## uncovered (111) face of platinum, surface Pt atom (bonded to 9 Pt, and to C of the adsorbate; 0.2 Å above the adsorbate-free surface's top heavy atom; one of 2 alike) beside the adsorbed product of the step ZnEt* → Zn* + Et* (earlier: ZnEt2 dissociates at its bond to Et), areal coverage of 0.94 per square nanometer
r²SCAN ΔSCF on r²SCAN+rVV10 geometries results
remark: its lab check passed, but had no case like this; the program warned about the relaxation's electronic state; the product may have lower forms
Pt 4f7/2 core-level binding energy (CLBE, Fermi-level reference, aligned to one measured peak): 71.53 eV
ΔEB(Pt 4f7/2) relative to the substrate line: 0.46 eV
initial-state component of the Pt 4f7/2 binding energy shift with respect to the substrate line: 0.00 eV
final-state term of ΔEB(Pt 4f7/2) relative to the substrate peak: 0.46 eV